crystal  case  theory  remark  initial-state Ga 1s binding-energy shift (relative to its element's mean in the defect-free film) [eV]  initial-state Ga 1s binding-energy shift (relative to the same atom without the defect) [eV]
amorphous InGaZnO4 (a-InGaZnO4)  Ga atom (bonded to 4 O; 3.92 Å from the defect) at interstitial H (charge -1; as a hydroxyl; nearest metals Ga at 2.4 Å, Ga at 2.6 Å, Zn at 2.9 Å, In at 2.9 Å and Zn at 3.0 Å)  r²SCAN  not checked against measurements; a learned potential made the glass; it may ionize in a larger cell; metals trap two of the electrons, and in HSE06 such forms are almost never as stable as charge +1; includes a lasting rearrangement of the glass; without the cell's charged background, about 0.2 eV higher per unit of positive charge; with the core hole its sign may differ  0.08  0.01